Computed values

Compound  Space group  Method  Result
BPS3  P213  r2SCAN+rVV10  ΔEf -0.31 eV per atom
ScTlO₂  #59  DFT-r2SCAN  magnetization M 0.00 μB/atom